DFT results

formula	space group	case	method	remark	result
H_i near the HfO2/GaN(0001) interface	-	at 4.6 Å from interface 2 into amorphous HfO2 (GaN (000-1), N face, against HfO2), q = +1: bonded to 1 O, q = -1: bonded to 3 Hf, EF at the VBM of GaN, relative to the isolated H2 molecule	HISS	one site in one model; the H stays a proton, with its electrons on the stack's own atoms; not converged with the cell's size; not checked against measurements	E_form(q = 0) 1.28 eV
zincblende boron nitride	-	H-C pair (H_i–C_B), charge +1, spin 1/2, about C3v symmetry, nucleus: N with 4 B at 1.53 to 1.57 Å, 3.69 Å from the atom with the most spin, mean of 3 alike	r²SCAN on HSE06 geometries	in a test radical the isotropic part was over 25% off the all-electron value	¹⁴N isotropic hyperfine coupling constant 3.71 MHz; ¹⁴N anisotropic hyperfine constant b (A∥ = a + 2b) 0.51 MHz
alpha-Al2O3	R-3c	Cl on O's site next to Ge on Al's site, charge -1, spin 1/2, about C1 symmetry, nucleus: Al with 6 O at 1.87 to 2.06 Å, 2.82 Å from the atom with the most spin	HSE	-	aluminum-27 nuclear quadrupole coupling eQV_zz/h 3.03 MHz; asymmetry parameter η 0.15; N↑ − N↓ in the atom's Voronoi cell 0.064 electrons; s-projected spin magnetization within the atom's PAW sphere 0.005 electrons; p-projected spin magnetization within the atom's PAW sphere 0.009 electrons; integrated d spin density inside the atomic PAW sphere 0.007 electrons
wurtzite aluminum nitride	-	Hf incorporated on the Al sublattice, charge -1, spin 1, about Cs symmetry, nucleus: Hf with 5 N at 2.06 to 2.80 Å, part of the defect and with the most spin	DD-PBE0 on HSE06 geometries	the ground state is unsure	N↑ − N↓ in the atom's Voronoi cell 0.706 electrons
InAl3P4	P-43m	Ge on P's site, an ordered alloy	DD-RSH-CAM	-	Ge–Al nearest-neighbour bond length for charge +1 2.47 Å; displacement of Ge from the lattice site in charge state +1 0.27 Å; Ge–Al nearest-neighbour bond length for charge 0 2.45 Å; displacement of Ge from the lattice site in charge state 0 0.11 Å; Ge–Al nearest-neighbour bond length for charge -1 2.42 Å; displacement of Ge from the lattice site in charge state -1 0.04 Å
cubic GaAs (gallium arsenide)	#216	H_i at the As core of the Lomer edge dislocation, Burgers vector 1/2⟨110⟩, line along ⟨110⟩, glide plane (001), core structure: 5/7 ring, one defect per 16.0 Å of line	HSE06 on r²SCAN geometries	not checked against measurements; includes the potential of a charged line, which depends on the cell; the crystal between the cell's cores is strongly sheared	charge transition level ε(+1/-1) at the dislocation core, relative to the bulk VBM 0.41 eV
pseudomorphic Si0.5Ge0.5 layer on the Si(001) substrate	-	Ge atom (bonded to 2 Ge at 2.46 Å and 1 Si at 2.46 Å; 2.0 Å from the defect's centre; 6.5 Å into the Si0.5Ge0.5 from the interface) at a Ge vacancy (charge -1; spin moment 1 μB; 7.8 Å into the Si0.5Ge0.5 from the interface) in a stack	r²SCAN ΔSCF on HSE06 geometries	atoms' shifts narrowly missed their lab check; one small model of the interface; the mean of any spin-split line	Ge 2p binding energy shift with respect to the same atom without the defect -0.77 eV
isolated Ag adatom at the A-type step (square microfacet) of Zn(0001)	-	-	RPBE	the same calculation in r2SCAN+rVV10 missed its lab check on metal adatoms	adsorption energy of the adatom attached to the step from the lower terrace, free-atom reference (negative = bound) -1.911 eV
polar orthorhombic (Pca21) HfO2 with Na on 6.25% of the cation sites and compensating vacancies on 4.69% of the O sites	-	stress-free, one quasi-random Hf30Na2O61 cell, lowest unconstrained path found for polarization reversal in 32 formula units	r²SCAN	not checked against measurements; the path passes a structure below both polar states	polarisation switching barrier 9.2 meV per formula unit
alpha-quartz silica	#154	Sn-Al pair (Sn_Si–Al_Si), charge +1, spin 1, about C1 symmetry, nucleus: O with 1 Si at 1.61 Å and 1 Al at 1.67 Å, 2.83 Å from the atom with the most spin	PBEsol on HSE06 geometries	HSE06, which gave the structure, may spread the hole too far	isotropic hyperfine interaction with the oxygen-17 nucleus -3.39 MHz; ¹⁷O dipolar hyperfine coupling T (A∥ = a_iso + 2T) -7.18 MHz; e²qQ/h for ¹⁷O -2.40 MHz; N↑ − N↓ in the atom's Voronoi cell 0.162 electrons
fcc gold	-	vacancy-mediated Nb diffusion on the Au sublattice, path: the lowest for long-range travel	GGA-PBEsol	this method missed its lab check	migration volume (positive if pressure raises the barrier) 2.8 Å³; minimum ∂Em/∂ε_biax over orientations, (111) plane, tensile strain positive -23 meV/%; dE_m/dε for in-plane biaxial strain, (111) plane (ε > 0 in tension, max. over orientations) -16 meV/%; minimum strain derivative of the migration barrier over orientations, uniaxial stress along [100] (tensile strain positive) -70 meV/%; maximum strain derivative of the migration barrier over orientations, uniaxial stress along [100] (tensile strain positive) 32 meV/%
Si0.5Ge0.5(100)-(2×1) slab whose dimer atoms each carry one H	-	surface Si atom (bonded to 3 Ge, and to Ti of the adsorbate; level with the adsorbate-free surface's top heavy atom) beside the adsorbed product of the step Si-H* + TiCl4 → Si-TiCl3* + HCl, adsorbed at a surface density of 0.82 × 10¹⁴ per cm²	PBEsol ΔSCF on r²SCAN+rVV10 geometries	its lab check passed, but had no case like this; one random arrangement of the alloy; the product may have lower forms	Si 2p3/2 core-level binding energy (CLBE, from the surface's pre-adsorption vacuum level, aligned to one measured peak) 103.87 eV; Si 2p3/2 relative binding energy (substrate line set to zero) -0.21 eV
H(ads) on RuAl(100) (Al termination, O precoverage 22.3 nm⁻²)	-	slab cell with a surface area of 1.07 nm²	r²SCAN+rVV10//rev-vdW-DF2	the same calculation in rev-vdW-DF2 missed its lab check on clean surfaces; the surface itself rearranges; may include a further rebuilding of the surface; the clean surface was searched harder than the layer	ΔΔE_ads vs. clean surface (positive = weaker binding) -0.04 eV
tetragonal IrO2 (iridium oxide)	#136	Ta impurity, Δμi ≤ 0 and vacancy E_f ≥ 0 as the only bounds on the rich limits, no limits from other compounds	RPBE on r²SCAN geometries	the same calculation in r2SCAN missed its lab check; this route is in doubt	equilibrium activation energy Q for diffusion via Ir vacancies in the Ir-rich limit, measured from its lowest-energy site 6.00 eV; activation energy for Ir-vacancy-mediated diffusion at equilibrium under O-rich conditions, referenced to the most stable site 4.18 eV
HCOOH adsorbed on Ir(111) with an Cl precoverage of 7.8 nm⁻²	-	slab cell with a surface area of 1.03 nm²	RPBE//rev-vdW-DF2	the same calculation in rev-vdW-DF2 missed its lab check on clean surfaces; the search may have missed a lower arrangement of the layer	adsorbate binding energy (negative = attractive) 0.06 eV
amorphous Ga-Zn-O with Ga:Zn = 2:1	-	Zn atom (with a share of the trapped electrons; neighbours O at 1.94, 2.12 and 2.13 Å; nearest metal Ga at 2.39 Å; 4.01 Å from the defect) at interstitial H (charge -1; as a hydroxyl; nearest metals Ga at 2.5 Å, Zn at 2.5 Å, Ga at 2.5 Å, Ga at 2.7 Å and Ga at 2.8 Å)	r²SCAN ΔSCF	not checked against measurements; a learned potential made the glass; metals trap two of the electrons; without the cell's charged background, about 0.2 eV higher per unit of positive charge	core-electron binding energy shift ΔCEBE of Zn 2p from the Zn mean in the defect-free film 0.34 eV
diamond (carbon)	-	H-vacancy pair (H_i–V_C), overall spin moment 0 μB when the defect charge is +1, 1 μB when it is 0	DD-r²SCAN	may be a broken-symmetry spin state; such values missed their lab check	emission FWHM at 0 K for electron capture in charge state +1 0.30 eV; emission linewidth at 0 K for hole capture by the 0 charge state 0.24 eV
m-hafnium oxide	-	Cu-Zr pair (Cu_i–Zr_Hf), charge state +3	r²SCAN	-	Bader atomic charge at a single O site (distance to defect centre: 0.9 Å) -1.17 e; Bader atomic charge at a single O site (distance to defect centre: 2.1 Å) -1.35 e; Bader atomic charge at a single O site (distance to defect centre: 2.2 Å) -1.16 e; Bader atomic charge at a single O site (distance to defect centre: 2.3 Å) -1.29 e; Bader atomic charge at a single Hf site (distance to defect centre: 2.4 Å) 2.61 e; Bader atomic charge at a single O site (distance to defect centre: 2.4 Å) -1.36 e
pristine In0.5Ga0.5As (110) facet	-	O atom (bonded to Ru) of intact adsorbed RuO4, adsorbed at a surface density of 0.69 × 10¹⁴ per cm²	r²SCAN+rVV10	the alloy is an ordered stand-in; a bond of the surface opens	oxygen–ruthenium bond length 1.65 Å; vertical position with respect to the top non-H surface atom prior to adsorption 1.7 Å
barium-doped HfO2, monoclinic P21/c polymorph, 6.25% cation-site substitution, 3.12% of O sites vacant as compensation	-	εxx = εyy = 0% referred to the polar phase's (111) plane, this phase's own lowest-energy orientation, one SQS realization, Hf30Ba2O62	HSE06 on r²SCAN+rVV10 geometries	not checked against measurements; the monoclinic phase is strongly distorted	ΔE vs. polar Pca21 film -7.8 meV per formula unit
decomposition of adsorbed SiHCl2 to adsorbed SiCl2 and adsorbed H on silicon-terminated HfSi(210) (indexed with b < c < a)	-	-	optB88-vdW//rev-vdW-DF2	not checked against measurements	ΔrE for separately adsorbed species 0.26 eV
isolated Mg atom on Cl–Si(111) with one Cl bonded to every outermost Si atom	-	-	rev-vdW-DF2	the same calculation in r2SCAN+rVV10 missed its lab check on metal adatoms; the adatom is metastable, as it's lower once it enters or rearranges the surface	adatom binding energy relative to the free atom (negative = bound) -0.624 eV
hexagonal Ru (ruthenium)	#194	fully relaxed (0001)[2-1-10] shear deformation	r²SCAN	-	small-strain shear modulus 199 GPa
bare amorphous InGaZnO4	-	one impact of a neutral 35 eV Ar atom, impinging along the normal, 0.1 Å off the middle of the widest gap between top atoms, lateral distances 1.13 Å to O sitting 1.8 Å below the top and 1.83 Å to Zn sitting 2.4 Å below the top, 0 K slab, depths referenced to the host's top atom (positive below, negative above)	r²SCAN molecular dynamics	one trajectory, not a mean; a learned potential made the glass	potential energy change at 1 fs -0.02 eV; potential energy change at 6 fs 0.13 eV; potential energy change at 11 fs 1.34 eV; potential energy change at 16.3 fs 5.42 eV; potential energy change at 22.1 fs 7.05 eV; potential energy change at 28.5 fs 7.89 eV